Calculated properties

Compound  Symmetry  System  Theory  Atomic volume [Å³ per atom]
Br3H4NSn  R3, #146  -  MACE-MPA-0 (machine-learned potential)  23.3
Al2GaN3  P-3m1, #164  -  DFT (LDA)  8.5
RbMgAgTe2  I-4m2  -  DFT (r2SCAN)  32.3
GaIn2S6Sc  Pm, #6  -  DFT (r2SCAN)  24.6
AuTi2  I4/mmm, #139  -  r²SCAN+SOC  16.9
Al2Si2O7  C2/m  -  optB88-vdW  10.1
AgScTe2  P3m1, #156  -  PET-OMat-S (machine-learned potential)  29.7
AlGa2Sb3  F222, #22  -  HISS  23.0
AgAl4  R-3m, #166  -  PET-OMat-S (machine-learned potential)  16.6
Ge2W  I4/mmm, #139  -  OFR2  15.0
AlAs4BIn2  Amm2, #38  under 2 GPa pressure  DFT (r2SCAN)  22.4
BiCuK3MgO6  C2, #5  -  DFT (r2SCAN)  13.6